First-principles data

Compound & Symmetry & Functional & off-diagonal share of the lattice thermal conductivity at 300 K from r2SCAN Boltzmann transport [%] & Average phonon linewidth-to-frequency ratio at 300 K from the Boltzmann transport equation with r2SCAN [%] \\
\hline
In2SSn & I-42d, no. 122 & Boltzmann equation in r²SCAN & 2.17 & 1.84 \\